Simulation summary

BiNa (P4/mmm, #123), (110) surface plane, 12.2 Å film / DFT (PBE) / surface energy γ: 0.30 J/m²
GeSb2Se2Te2 (R3m, #160), two-dimensional crystal, 1 layer / DFT-LDA (remark: doubtful) / IP: 5.28 eV